HSE06+D3 predicts that Sn8SiS8C7N8F8 (Cm) has a volume of 19.5 Å³/atom.